Calculated properties

PBEsol run on chalcopyrite LGSe finished: energy of formation = -0.88 eV per atom